| Compound | Space group | Case | Functional | Result |
|---|---|---|---|---|
| Lu4Sn3PbO14 | R-3m | - | DFT-PBEsol | CBM effective mass 0.33 mₑ |
| beta-UCdO4 | - | +0.8% uniaxial strain along [001] | DFT-PBEsol | lowest zone-centre optic mode frequency (negative when imaginary) 85.27 1/cm; average high-frequency dielectric constant 5.435; n_∞ (orientational average) 2.331 |
| Bi2In2Se3Te3 | R3m | - | DFT-PBEsol | calculated bandgap energy 0.36 eV |
| Ti4RuRh | P4/mmm | - | DFT-PBEsol | DOS near E_F (about ±0.2 eV) 0.744 states/eV per atom |
| Ag3NbS3Se | R3m | - | DFT-PBEsol | CBM effective mass 1.29 mₑ |
| FeCoPt | P6_3/mmc | at 3 GPa | DFT (LDA) | DOS near E_F (about ±0.2 eV) 0.583 states/eV per atom; spin polarization around the Fermi energy -45.87 %; maximum site-projected spin moment 2.651 Bohr magnetons |
| Sc6TeO12 | R-3 | at 4 GPa | DFT (r2SCAN) | cell volume per atom 11.2 Å3/atom |
| FeRh4In5 | P4/mmm | - | TM | DOS near E_F (about ±0.2 eV) 0.406 states/eV per atom; spin polarization around the Fermi energy -6.19 %; maximum site-projected spin moment 2.144 Bohr magnetons |
| Ga2B2P3Sb | R3m | on the lattice of Al2B2P3Sb | hybrid DFT (HSE06) | calculated minimum direct energy gap 1.322 eV |
| Ba3ZrTi2O9 | Pmm2 | +2% biaxial strain in the (010) plane | DFT (r2SCAN) | strain energy per atom 7.743 meV atom⁻¹; mean in-plane stress (negative in compression) 4.644 GPa |
| MgCoIrSn | F-43m | +1.5% biaxial strain in the (110) plane | PBEsol+SOC | DOS near E_F (about ±0.2 eV) 0.474 states/eV per atom; maximum site-projected spin moment 0.392 Bohr magnetons; max. abs. orbital moment on a single atom 0.006 Bohr magnetons |
| ZrIrGa5 | P4/mmm | - | mBEEF | cell volume per atom 16.8 Å3/atom |